[r²SCAN+rVV10] HgMnCl6 (C2/m, No. 12): volume = 23.7 Å³ per atom
[HSE06] MgAu2SiS4 (I-42m, No. 121): volume = 21.3 Å³ per atom
[PET-OMat-S (machine-learned potential)] Co2ScO6 (P-31m, No. 162): shear modulus (Hill average) = 72.04 GPa, Young's modulus (Hill average) = 188.2 GPa, elastic constant C11 = 267.4 GPa, elastic constant C12 = 126.2 GPa, elastic constant C13 = 119.6 GPa, elastic constant C33 = 206.6 GPa
[r²SCAN+D3(BJ)] Sn2S3Se (C2/m, No. 12): volume = 24.1 Å³ per atom
[PBEsol] rocksalt InN (Fm-3m, No. 225), ε_biax = -2.4% in the (001) plane: density = 8.739 g/cm³, mean distance to the nearest neighbour = 2.269 Å, shortest distance from In to its first shell of neighbours = 2.269 Å, longest distance from In to its first shell of neighbours = 2.377 Å, strain normal to the (001) plane = 2.228 % [experiment: unstrained InN (hexagonal, P63mc): density = 6.88 g/cm³ (298 K)]
[PBEsol] In3BN4 (R-3m, No. 166), at 6 gigapascals: lattice constant a = 3.080 Å, lattice constant c = 30.60 Å, density = 8.148 g/cm³, mean distance to the nearest neighbour = 2.154 Å, mean distance from the N site to its first shell of neighbours = 2.165 Å
[r²SCAN+rVV10] GeAs2Te4 (R3m, No. 160), R3m site ordering, fraction of unlike pairs = 30%: density = 6.238 g/cm³, mean distance to the nearest neighbour = 2.859 Å, lattice constant a = 4.088 Å, lattice constant c = 80.88 Å [experiment: GeAs2Te4 (trigonal, R-3m): density = 6.26 g/cm³ (X-ray density)]
[PBEsol] Y2PdMn3Ga4 (P-4m2, No. 115): volume = 17.5 Å³ per atom
[r²SCAN+D3(BJ)] WS3 (Pbcn, No. 60): mean electron mass = 0.40 electron masses
[r²SCAN] Ti4PtNiAl6 (Imm2), +0.5% biaxial strain in the (001) plane: density of states within about 0.4 eV of the Fermi level = 0.663 states/eV per atom, energy relative to the unstrained cell = 0.597 meV/atom, mean in-plane stress, positive in tension = 1.164 GPa
[PBEsol] Cr2InC (P6_3/mmc, No. 194): density of states within about 0.2 eV of the Fermi level = 1.032 states/eV per atom, spin polarisation near the Fermi level = 17.15 %, largest spin moment on one atom = 0.562 μB
[PET-OMat-S (machine-learned potential)] Ni4CuAgIn6 (P2/m, No. 10) (remark: without LO-TO splitting): top optical phonon = 244 cm⁻¹
[MS-PBEl] Ni3Ag5 (Cmmm, No. 65), FM ordering (remark: doubtful: it includes the strain energy of another functional's geometry): energy of formation = 0.27 eV per atom
[r²SCAN] W4IrPt3 (Fmm2, No. 42), +1.6% axial strain along [010] at fixed cross-section: mean distance to the nearest neighbour = 2.746 Å, shortest distance from W to its first shell of neighbours = 2.744 Å, longest distance from W to its first shell of neighbours = 2.841 Å
[PBEsol+SOC] Ca2In6Cd (P-3m1, No. 164): density of states within about 0.2 eV of the Fermi level = 0.391 states/eV per atom
[r²SCAN] InAlNSb (Pmc21): energy of formation = -0.26 eV per atom